First-principles data

## CsAsO3 [No. 20]
DFT (r2SCAN) results
mean atomic volume: 20.9 Å^3/atom

## Al3CoO6 [No. 146]
r²SCAN+U results
mean atomic volume: 8.5 Å^3/atom